{"formula": "W2ReS6", "sg": "Cm", "case": "two-dimensional structure, 1-layer slab", "xc": "PBE+D3(BJ)", "DOS within ~0.2 eV of EF [states/eV per atom]": 0.513}
{"formula": "D03-ordered triiron aluminide", "experiment": "ordered moment 2.14 μB (for Fe, Fe I site)", "xc": "LDA", "DOS within ~0.2 eV of EF [states/eV per atom]": 0.977, "⟨vF⟩ [10⁵ m/s]": 2.242, "spin polarisation of the electronic states near the Fermi level [%]": -32.86, "maximum atom-resolved spin moment [μ_B]": 2.289}
{"formula": "Hf2TiCN2", "sg": "P-3m1", "case": "(10-10) facet, 5.5 Å thick film", "xc": "GGA-PBE", "DOS within ~0.2 eV of EF [states/eV per atom]": 0.560}
{"formula": "Zr5Te4", "sg": "I4/m", "case": "(110) facet, 7.6 Å thick film", "xc": "GGA-PBEsol", "DOS within ~0.2 eV of EF [states/eV per atom]": 0.481}
{"formula": "niobium monocarbide", "sg": "P6_3/mmc", "case": "(11-20) facet, 4.7 Å thick film", "xc": "GGA-PBEsol", "DOS within ~0.2 eV of EF [states/eV per atom]": 0.507}
{"formula": "Fe3Co2Pt", "sg": "P4/mmm", "case": "(110) facet, 5.9 Å thick film", "xc": "r²SCAN", "DOS within ~0.2 eV of EF [states/eV per atom]": 0.599, "spin polarisation of the electronic states near the Fermi level [%]": -46.56, "maximum atom-resolved spin moment [μ_B]": 3.208}
{"formula": "TiPtSi2", "sg": "Pmc2_1", "case": "(010) facet, 9.4 Å thick film", "xc": "r²SCAN", "DOS within ~0.2 eV of EF [states/eV per atom]": 0.487}
{"formula": "Y2In", "sg": "P6_3/mmc", "case": "(11-20) facet, 8.0 Å thick film", "xc": "GGA-PBEsol", "DOS within ~0.2 eV of EF [states/eV per atom]": 1.302}
{"formula": "tin antimonide", "sg": "I-4m2", "case": "(100) facet, 5.9 Å thick film", "xc": "GGA-PBEsol", "DOS within ~0.2 eV of EF [states/eV per atom]": 0.483}
{"formula": "Nb3Ga2", "sg": "P4/mbm", "case": "(100) facet, 6.9 Å thick film", "xc": "GGA-PBEsol", "DOS within ~0.2 eV of EF [states/eV per atom]": 0.910}
{"formula": "TaNbCP", "sg": "P-6m2", "xc": "LDA", "DOS within ~0.2 eV of EF [states/eV per atom]": 0.521, "⟨vF⟩ [10⁵ m/s]": 4.776}
{"formula": "full-Heusler LiPd2Ge", "case": "(110) facet, 10.6 Å thick film", "xc": "GGA-PBEsol", "DOS within ~0.2 eV of EF [states/eV per atom]": 0.442}
{"formula": "IrO2", "sg": "P42/mnm", "case": "(100) surface, 11.2 Å film", "xc": "GGA-PBE", "DOS within ~0.2 eV of EF [states/eV per atom]": 0.769}
{"formula": "NbW2S4Se2", "sg": "Cm", "xc": "LDA", "DOS within ~0.2 eV of EF [states/eV per atom]": 0.336}
{"formula": "Li5Sn2", "sg": "R-3m", "xc": "GGA-PBE", "DOS within ~0.2 eV of EF [states/eV per atom]": 0.174}
{"formula": "Fe3Sn", "sg": "P6_3/mmc", "experiment": "ordered moment 2.27 μB (D0_19, for Fe, 77 K)", "xc": "GGA-PBE", "DOS within ~0.2 eV of EF [states/eV per atom]": 0.605, "spin polarisation of the electronic states near the Fermi level [%]": -4.46, "maximum atom-resolved spin moment [μ_B]": 2.294}
{"formula": "Ir2P", "sg": "Fm-3m", "case": "(111) surface, 19.4 Å film", "xc": "r²SCAN", "DOS within ~0.2 eV of EF [states/eV per atom]": 0.342}
{"formula": "CoWP", "sg": "Pnma", "case": "(001) facet, 10.0 Å thick film", "xc": "r²SCAN", "DOS within ~0.2 eV of EF [states/eV per atom]": 0.572}
{"formula": "PtAu", "sg": "P-6m2", "xc": "GGA-PBE", "DOS within ~0.2 eV of EF [states/eV per atom]": 0.493, "⟨vF⟩ [10⁵ m/s]": 7.415}
{"formula": "PbSnSe3", "sg": "P3m1", "case": "sheet, 1 layer", "xc": "r2SCAN+rVV10", "DOS within ~0.2 eV of EF [states/eV per atom]": 0.321}
{"formula": "Ni3Ga4", "sg": "C2/m", "xc": "GGA-PBEsol", "DOS within ~0.2 eV of EF [states/eV per atom]": 0.464}
{"formula": "TiNbO4", "sg": "I-4m2", "xc": "GGA-PBEsol", "DOS within ~0.2 eV of EF [states/eV per atom]": 0.584, "spin polarisation of the electronic states near the Fermi level [%]": 71.45, "maximum atom-resolved spin moment [μ_B]": 0.531}
{"formula": "B2 cobalt aluminide", "case": "(110) facet, 12.0 Å thick film", "xc": "PW91", "DOS within ~0.2 eV of EF [states/eV per atom]": 0.504}
{"formula": "MnZnS2", "sg": "P4/mmm", "case": "(110) facet, 9.8 Å thick film", "xc": "r²SCAN", "DOS within ~0.2 eV of EF [states/eV per atom]": 0.217, "spin polarisation of the electronic states near the Fermi level [%]": 29.68, "maximum atom-resolved spin moment [μ_B]": 4.182}